Bi3Ga5O12 [Ia-3d], Si on Ga's site, site 24d at 0.38 0 0.25 by HSE (remark: further charges may be stable) → ε(+/0) − E<sub>v</sub> 4.10 eV, E<sub>c</sub> − ε(+/0) 0.31 eV
Hg<sub>2</sub>ZnTe<sub>3</sub> [#9], Li dopant on a Zn site by DD-RSH-CAM → ε(0/-) − E<sub>v</sub> 0.01 eV, E<sub>c</sub> − ε(0/-) 0.87 eV
BiSb<sub>3</sub>Te<sub>6</sub> [#166], Sb interstitial by r²SCAN+rVV10 with HSE06 band edges (remark: further charges may be stable) → ε(3+/+) − E<sub>v</sub> 0.45 eV, E<sub>c</sub> − ε(3+/+) 0.08 eV
rutile MgF2 [P42/mnm], interstitial Mg by r²SCAN with HSE06 band edges (remark: further charges may be stable) → ε(2+/0) − E<sub>v</sub> 8.06 eV, E<sub>c</sub> − ε(2+/0) 1.41 eV
cubic ZnIn<sub>2</sub>S<sub>4</sub> [#227], Li dopant on a Zn site by HSE → ε(3+/-) − E<sub>v</sub> 0.61 eV, E<sub>c</sub> − ε(3+/-) 1.75 eV
zinc-blende CdTe [F-43m], interstitial Te by r²SCAN+rVV10 with HSE06 band edges → ε(+/0) − E<sub>v</sub> 0.36 eV, E<sub>c</sub> − ε(+/0) 1.21 eV
KBiS<sub>2</sub> [#166], F dopant on a S site by r²SCAN+rVV10 with HSE06 band edges → ε(+/-) − E<sub>v</sub> 1.98 eV, E<sub>c</sub> − ε(+/-) 0.15 eV
SnTa<sub>2</sub>O<sub>6</sub> [#15], antisite Ta on the Sn sublattice by r²SCAN with HSE06 band edges (remark: further charges may be stable) → ε(3+/2+) − E<sub>v</sub> 1.28 eV, E<sub>c</sub> − ε(3+/2+) 1.75 eV, ε(2+/+) − E<sub>v</sub> 2.23 eV, E<sub>c</sub> − ε(2+/+) 0.80 eV
Sr<sub>3</sub>Ga<sub>2</sub>P<sub>4</sub> [#15], P vacancy, site 8f at 0.16 0.08 0.58 by HSE (remark: further charges may be stable) → ε(0/-) − E<sub>v</sub> 1.04 eV, E<sub>c</sub> − ε(0/-) 0.74 eV
Mg2AsN3 [Cmc21], interstitial As by HSE (remark: further charges may be stable) → ε(3+/+) − E<sub>v</sub> 1.63 eV, E<sub>c</sub> − ε(3+/+) 2.47 eV, ε(+/-) − E<sub>v</sub> 2.65 eV, E<sub>c</sub> − ε(+/-) 1.45 eV
InGaZnO<sub>4</sub> [#10], Sn dopant on an In site complexed with a W dopant on an In site, an ordered alloy by PBE0 (remark: Sn_In–W_In(+4) may not be converged) → ε(4+/3+) − E<sub>v</sub> 2.22 eV
Ag<sub>10</sub>Si<sub>4</sub>O<sub>13</sub> [#2], Si vacancy, site 2i at 0.22 0.58 0.75 by HSE → ε(0/-) − E<sub>v</sub> 0.74 eV, E<sub>c</sub> − ε(0/-) 0.89 eV
Mg2HgCdSe4 [I-42m], In on Cd's site by DD-RSH-CAM → ε(+/0) − E<sub>v</sub> 2.56 eV, E<sub>c</sub> − ε(+/0) 0.02 eV
YSc<sub>3</sub>Se<sub>6</sub> [#11], H interstitial by HSE → ε(+/0) − E<sub>v</sub> 1.14 eV, E<sub>c</sub> − ε(+/0) 0.03 eV
orthorhombic Ba<sub>2</sub>SiO<sub>4</sub> [#62], C dopant on an O site, site 4c at 0.49 0.25 0.58 by HSE → ε(+/0) − E<sub>v</sub> 2.89 eV, E<sub>c</sub> − ε(+/0) 3.54 eV, ε(0/-) − E<sub>v</sub> 3.70 eV, E<sub>c</sub> − ε(0/-) 2.74 eV, ε(-/2-) − E<sub>v</sub> 4.36 eV, E<sub>c</sub> − ε(-/2-) 2.07 eV
BiMgVO<sub>5</sub> [#14], O vacancy, site 4e at 0.24 0.03 0.98 by HSE (remark: further charges may be stable) → ε(2+/0) − E<sub>v</sub> 2.72 eV, E<sub>c</sub> − ε(2+/0) 1.67 eV